| Formula | Case | Functional | Remark | Activation energy (E$_{a}$) relative to the adsorbed reactant state [eV] |
|---|---|---|---|---|
| reaction Rh(CH2CHCHCH2)(Cp)* → Rh(CH2CHCHCH2)* + (Cp)* on Rh(111) precovered with 7.6 CO per nm² | slab area 1.57 × 10⁻¹⁴ cm² per cell | r²SCAN+rVV10//rev-vdW-DF2 | the same calculation in rev-vdW-DF2 missed its lab check on clean surfaces' barriers; an adsorbate's ring lies on the surface, and has nearly left its metal; the slab's lower magnetic state isn't used | 0.13 |